DFT results

compound, symmetry, functional, Fermi-level DOS including spin-orbit effects [per eV per atom]
MgRhAu2, "P4/mmm, no. 123", DFT (r2SCAN), 0.53